DFT results

We ran r2SCAN+U+rVV10 on Fe2MgTeCl4 (space group C2, No. 5) and found that its formation energy per atom is -1.21 eV/atom. We ran DFT-r2SCAN on theta-Al2O3 (space group C2/m, No. 12) and found that its formation energy per atom is -3.30 eV/atom. In experiments on Al2O3 (phase not stated), the formation enthalpy is -1676 kJ/mol (298.15 K). We ran DFT-r2SCAN on RhMnCdO4 (space group Imma, No. 74) and found that its formation energy per atom is -1.44 eV/atom. When pyrite-type ZnSe2 (space group Pa-3) is calculated with DFT-PBE, the formation energy per atom is -0.33 eV/atom.